First-principles data

Ruddlesden-Popper Sr3Ti2O7 with 2 La_Sr + 2 Al_Ti in a supercell of 2 formula units (lowest arrangement found, stress-free, space group Cmcm, the ideal Ruddlesden-Popper cell's axes a ≤ b, single domain at 0 K and fixed strain) was studied in DFT (LDA) (remark: the same calculation in r2SCAN+rVV10 missed its lab check), where its mean static relative permittivity equals 27.4, its zero-frequency relative permittivity along a equals 31.7, its static dielectric constant along b equals 31.7 and its εc(0) equals 18.8.
the gas-phase dissociation AlCp → Al + Cp was studied in ωB97M-V//ωB97X-D3(BJ) (remark: not checked against measurements), where its bond dissociation energy at 0 K equals 4.10 eV.
(cyclopentadienyl)tris(dimethylamido)hafnium adsorbed on a full inhibitor layer of pivalic acid (bound by tBuCOOH + OH* → C5H9O2* + H2O; 3.3 per nm²) on amorphous HfO2 surface with an OH density of 6.7 nm⁻² (surface cell area 1.19 nm²) was studied in transition-state theory on r2SCAN+rVV10 (remark: not checked against measurements; one patch of a glass that a learned potential made; with estimated vibrations), where its log10 of the molecular desorption rate constant in s⁻¹ at 150 °C equals 12.5.
An O atom (neighbours In at 2.12 Å (which has 4 O), In at 2.19 Å (5 O), In at 2.26 Å (4 O), In at 2.46 Å (5 O); 2.33 Å from the defect) at an O vacancy (charge 0; the missing O was bonded to 4 In; nearest metals In at 1.5 Å, In at 2.1 Å, In at 2.2 Å, In at 2.6 Å and Zn at 3.7 Å) in amorphous oxide with a metal composition of In:Ga:Zn = 5:1:6 (1 eV smearing, energy calibration from the experimental ZnO peak position) was studied in r2SCAN with half a core hole (remark: not checked against measurements; a learned potential made the glass), where its O K-edge XAS peak cross-section (1st of 3 peaks) equals 1.13 Mb, its peak absorption cross section at the oxygen K edge (2nd peak out of 3) equals 0.82 Mb and its O K-edge XANES peak cross-section (peak 3 of 3) equals 1.08 Mb.
solid Mg2(iPr-amd)4 (molecular crystal, space group C2/c, 2 formula units per primitive cell) was studied in rev-vdW-DF2, where its density ρ equals 1.088 g/cc and its length of the crystallographic unique axis equals 9.654 Å.
Within rev-vdW-DF2//r2SCAN+rVV10, the reaction Ru(PhEt)(Et-chd) → Ru(PhEt)* + Et-chd* (Ru(PhEt)(Et-chd) = (1-ethyl-1,4-cyclohexadiene)(ethylbenzene)ruthenium) at a full inhibitor layer of pyridine (bound by pyridine → C5H4N* + ½ H2; 4.5 per nm²), less one molecule per cell, on pristine TiN(100) (surface cell area 1.78 nm²) (remark: not checked against measurements; from a constrained structure, not a true saddle) is found to have an apparent barrier (transition state vs. separated reactants) of 4.11 eV and a transition-state destabilization by the inhibitor (positive if raised), inhibited minus uninhibited surface at their respective best sites of 3.72 eV.
thermal atomic layer deposition of iridium on the Ir(111) surface with [Ir(C2H4)2(acac)] followed by CH3CH2I and then H2 (doses: 10 Pa for 2 s then 100 Pa for 10 s then 100 Pa for 10 s, with 5 s purges, acac: acetylacetonate) was studied in a mean-field microkinetic model on RPBE//rev-vdW-DF2 (worse than guessing on published processes) (remark: this model missed its lab check; the model has no sink for the precursor's carbon, so any that stays limits growth; no growth of Ir; that may be false, as this functional puts deposition too far uphill), where its net growth per cycle of iridium at a deposition temperature of 100 °C equals 0.00 atoms/nm².
the tetragonal P42/nmc phase of HfO2 with Al (12.5% of cation sites) and Ce (6.25% of cation sites), charge-balanced by vacancies on 3.12% of the O sublattice (relaxed lattice parameters and positions (zero stress), one Hf26Al4Ce2O62 SQS, no configurational averaging) was studied in DFT-r2SCAN (remark: the same calculation in r2SCAN+rVV10 missed its lab check; the tetragonal cell is distorted, and is tetragonal only on average), where its energy difference from the polar Pca2_1 phase, E − E(Pca2_1) equals -45.8 meV per formula unit.
Within transition-state theory on ωB97M-V//r2SCAN+rVV10, the reaction O-H* + Ru(EtCp)2 → O-Ru(EtCp)* + EtCpH (Ru(EtCp)2 = bis(ethylcyclopentadienyl)ruthenium) at a full inhibitor layer of bis(dimethylamino)dimethylsilane (bound by SiMe2(NMe2)2 + H* → SiC4H12N* + C2H7N; 2.1 per nm²), less one molecule per cell, on amorphous SiO2 surface with an OH density of 4.1 nm⁻² (surface cell area 1.45 nm², p = 10 Pa) (remark: not checked against measurements; one patch of a glass that a learned potential made; the reference layer relaxed to a lower form; the slab has a lower form; with estimated vibrations) is found to have a log10 of the site-normalised net rate (s⁻¹) at 150 °C, parallel reactions not considered of -23.3, a log10 of the site-normalised net rate (s⁻¹) at 250 °C, parallel reactions not considered of -18.6 and a log10 of the site-normalised net rate (s⁻¹) at 350 °C, parallel reactions not considered of -15.4.
Within DFT-HSE06, interstitial Al in Si2ON2 [Cmc21] (with the pure elements as reservoirs) (remark: a lower state may be missing; the guest may have taken a host atom's site; not checked against measurements) is found to have a charge-state 0 formation energy (EF at the VB maximum) of 4.64 eV and a charge-state -1 formation energy (EF at the VB maximum) of 9.12 eV.
the gas-phase reaction Si(OH) → Si + OH was studied in a collision-limit estimate on r2SCAN-D4//PBE0-D3(BJ) (remark: not checked against measurements), where its log10 of an upper bound on the high-pressure rate constant in s⁻¹ at 200 °C equals -37.6, its log10 of an upper bound on the high-pressure rate constant in s⁻¹ at 300 °C equals -28.2 and its log10 of an upper bound on the high-pressure rate constant in s⁻¹ at 400 °C equals -21.7.
Within rev-vdW-DF2//r2SCAN+rVV10, the reaction MoOCl4 → MoOCl3* + Cl* at a full inhibitor layer of (dimethylamino)trimethylsilane (bound by SiMe3(NMe2) → SiC5H14N* + ½ H2; 2.0 per nm²) on pristine W(110) (surface cell area 1.48 nm²) (remark: not checked against measurements; other bonds change too; the inhibitors move aside, over an unknown barrier) is found to have a ΔE_rxn (separated reactants → adsorbed products) of -4.17 eV.
Within PBEsol + Boltzmann transport with a constant mean free path, Zr2Ni12P7 [P-6, no. 174] (r²SCAN geometry) (remark: not checked against measurements) is found to have a three-axis average of the transverse orbital MR at a field-mean free path product of 100 T nm of 2.2 %, a three-axis average of the transverse orbital MR at a field-mean free path product of 1000 T nm of 67 %, an ordinary (orbital) longitudinal magnetoresistance averaged over three axes at a field–mean-free-path product of 100 T nm of 0.62 % and an ordinary (orbital) longitudinal magnetoresistance averaged over three axes at a field–mean-free-path product of 1000 T nm of 13 %.
Mo-substituted beta-Ga2O3 (C2/m, Ga-site fraction 1.67%, dopant concentration 6.3×10²⁰ cm⁻³) (periodic supercell, dopant charge state q = 0, site next to 6 O, undoped r2SCAN cell parameters, SOC not included) was studied in TASK on r2SCAN geometries (remark: not checked against measurements), where its change in VBM energy due to doping, with the host atom cores as reference equals -0.013 eV, its band-unfolding weight of the VBM state equals 99 %, its VBM weight on Mo equals 0.0 %, its valence band edge spin splitting (minority minus majority) equals 0.005 eV, its CBM energy of the doped crystal relative to the pristine CBM, after alignment at the host cores equals 0.050 eV and its spectral weight retained by the conduction band edge equals 98 %.
the gas-phase ion-pair formation e⁻ + GeH2Br → GeHBr⁺ + H⁻ + e⁻ was studied in ωB97M-V//ωB97X-D3(BJ) (remark: not checked against measurements), where its thermodynamic threshold (T = 0 K) equals 10.29 eV.
Within r2SCAN+rVV10 with PBEsol's Born charges and ε∞, Al-doped rutile TiO2 with 2 Al replacing Ti and 1 O vacancy per 8 formula units (lowest arrangement found, (101) film strained 50% of the way to the lattice of SnO2, space group P1, the ideal rutile cell's axes, single domain at 0 K and fixed strain) (remark: this method missed its lab check; the cell is polar, so this may be a frozen ferroelectric's response; undoped rutile TiO2 comes out much too soft) is found to have a static relative permittivity εr (lowest principal value) of 22.7, an intermediate principal component of the diagonalized static dielectric tensor of 32.7 and a highest principal value of the static permittivity tensor of 88.4.
Within ωB97M(2)//PBE0-D3(BJ), the gas-phase reaction AsH2(iBu) → AsH3 + Me2C=CH2 (remark: not checked against measurements) is found to have a reaction enthalpy at 298 K of 79.0 kJ/mol.
Ag on Al's site in NiAl [Pm-3m] was studied in RPBE (remark: not checked against measurements), where its formation energy relative to the most stable Ag site in the extreme Ni-rich limit, where a native defect has zero formation energy equals 0.00 eV, its formation energy relative to the most stable Ag site in the extreme Al-rich limit, where a native defect has zero formation energy equals 0.79 eV and its formation energy above that of the most favorable Ag site, for chemical potentials at the middle of their allowed range equals 0.00 eV.
the gas-phase dissociative ionization e⁻ + 4-MeOC6H4NH2 → C6H6N (SMILES Nc1cc[c]cc1) + OCH3⁺ (rearranged) + 2 e⁻ (parent molecule: 4-methoxyaniline) was studied in PBE0-D3(BJ)//ωB97X-D3(BJ), where its thermodynamic threshold (T = 0 K) equals 11.51 eV.
the aqueous equilibrium C2H3O2S⁻ ⇌ C2H2O2S²⁻ + H⁺ (ligand, in any protonation state: thioglycolate) was studied in LC-ωPBE-D3(BJ)/SMD//B3LYP-D4 with no outer waters and a literature proton hydration energy (remark: the same calculation in ωB97M-V/SMD missed its lab check; the method's mean absolute error on like measurements is 3.8 log units), where its negative base-10 logarithm of the acid dissociation constant at 25 °C equals 22.1.
Mo(110) with adsorbed BH3 and no other surface species or termination layer (molecular adsorption, coverage 0.89 nm⁻²) was studied in r2SCAN+rVV10 (remark: this method missed its lab check; counts from the monomer, though the vapour can be largely dimers), where its E_ads (negative for stable adsorption) equals -3.18 eV.
Within rev-vdW-DF2, a coherent epitaxial Re film on Fe(100) (remark: the same calculation in r2SCAN+rVV10 missed its lab check on wetting) is found to have an incremental formation energy per atom of layer 1 vs. unstrained bulk metal (negative values indicate wetting) of 0.49 eV, a film growth energy per atom for monolayer 2, referenced to the relaxed bulk metal of 0.20 eV, a film growth energy per atom for monolayer 3, referenced to the relaxed bulk metal of 0.08 eV, a Δγ = (EML/sub − E_sub − N E_bulk)/A of 1.00 J m-2, an adsorption energy per atom of the first monolayer, free-atom reference (positive = exothermic) of 7.59 eV and an energy per film atom to move the first monolayer from on top of the substrate to just below its top layer of -0.27 eV.
An O atom (bonded to 2 In and 1 Ga; to 3 In and 1 Ga without the defect; 2.19 Å from the defect) at interstitial H (charge -1; as a hydroxyl; nearest metals Ga at 2.4 Å, In at 2.6 Å, In at 2.6 Å, Ga at 2.8 Å and In at 2.9 Å) in amorphous indium gallium oxide with an atomic In:Ga ratio of 2:1 was studied in HSE06 on r2SCAN geometries (remark: such values missed their lab check; a learned potential made the glass; metals trap two of the electrons, and in HSE06 such forms are almost never as stable as charge +1), where its ¹⁷O QCC (C_Q) equals 4.52 MHz.
Within DFT-PBEsol, arsenic replacing oxygen in zincite (ZnO) (uncharged, spin magnetic moment 1 μB) (remark: sensitive to a small gap between the defect's levels) is found to have a radial force constant kr between As and each of its 2 nearest Zn neighbours of 7.9 eV/Å², a k_stretch(As–Zn) for the 3rd nearest Zn of 7.3 eV/Å² and a k_stretch(As–Zn) for the 4th nearest Zn of 5.9 eV/Å².
Within optB86b-vdW on r2SCAN geometries, diffusion of interstitial copper in Hf [P63/mmc, no. 194] (remark: not checked against measurements; a lower path may be missing) is found to have a solution energy at the highest saddle point, relative to bulk Cu of 2.60 eV.
Within DFT-HSE06, Y adatom on a freestanding 2H-MoTe2 monolayer (remark: such sites, shapes and spins missed their lab check) is found to have a z(Y) − z(outer atomic plane), charge state q = +1 of 1.98 Å, a Bader charge on Y (q = +1) of 1.33 e, a minimum Y–Te distance for defect charge 0 of 2.94 Å, a z(Y) − z(outer atomic plane), charge state q = 0 of 2.00 Å, a Bader charge on Y (q = 0) of 1.17 e and a minimum Y–Te distance for defect charge -1 of 2.90 Å.
CHCHCCHCHO* + O* → CCHCCHCHO* + OH* on Ru(0001) was studied in RPBE//rev-vdW-DF2 (remark: not checked against measurements), where its ΔE_rxn (species adsorbed separately) equals 0.46 eV.
Within rev-vdW-DF2, the reaction Rh(CH2CHCHCH2)(Cp)* → Rh(CH2CHCCH2)(Cp)* + H* on Rh(111) (remark: this method puts whole depositions too far uphill) is found to have a ΔE_rxn (species adsorbed separately) of -0.63 eV.
Te on Sb's site in AlSb [F-43m] was studied in DD-RSH-CAM (remark: a charge may not be stable; a further charge may be stable; this method missed its lab check), where its highest stable defect charge state equals 1 e and its lowest stable net charge equals -1 e.
An H atom (of a hydroxyl; nearest O at 1.017 and 1.58 Å; its O has Zn at 2.04 Å (which has 5 O), In at 2.14 Å (5 O), Zn at 2.14 Å (4 O)) at interstitial H (charge -1; as a hydroxyl; nearest metals Zn at 2.3 Å, Zn at 2.3 Å, In at 2.5 Å, Zn at 2.6 Å and Zn at 2.6 Å) in amorphous indium zinc oxide with an atomic In:Zn ratio of 1:5 was studied in HSE06 on r2SCAN geometries (remark: such values missed their lab check, which had only other elements; a learned potential made the glass; it may ionize in a larger cell; metals trap two of the electrons, and in HSE06 such forms are almost never as stable as charge +1; includes a lasting rearrangement of the glass), where its quadrupolar coupling C_Q(²H) equals 0.153 MHz and its asymmetry parameter η of the electric field gradient tensor equals 0.09.
the Ru2Al3(110)/Cl/Ru2Al3(110) sandwich (Os2Al3-type Ru2Al3, 8 Cl atoms per nm²) (bottom-to-top order, close-packed directions parallel) was studied in LAK + Landauer transport (remark: the same calculation in r2SCAN missed its lab check on sharp joins of pure metals; an idealized interface), where its specific resistance equals 4.48 fΩ m², its mean electron reflection probability equals 69.5 % and its Landauer G/A equals 0.1551 ×10¹⁵ S/m².
the elementary step CH2C(CH2)N* + * → CH2C(CH)N* + H* on θ-CuAl2(001) with Al termination was studied in optB88-vdW//rev-vdW-DF2 (remark: not checked against measurements; the surface itself rearranges), where its ΔE_rxn (species adsorbed separately) equals 1.02 eV.